formula  space group  case  method  electronic DOS in a window of about ±0.4 eV centered on the Fermi energy [states/eV per atom]  largest local magnetic moment (spin contribution) [μ_B]
Ba6Re2N6O  R-3  +1.6% biaxial strain in the (0001) plane, other dimensions held  SOGGA  0.550  0.000